1. interstitial carbon near the 4H-SiC(11̄00)/SiO₂ interface, d = 1.1 Å into a-SiO₂ (interface 1), coordination 1 C + 1 O for charge +2 and 1 O + 2 Si for charge -2: TASK (remark: one site in one model; one charge is only metastable; includes a wider rearrangement of the stack; its rebonding leaves an atom further out short of a bond; the defect moves or rebonds away from this site; its depth differs with its charge; the same calculation in HSE06 missed its lab check) thermodynamic transition level ε(+2/+1) relative to the 4H-SiC valence band maximum -0.55 eV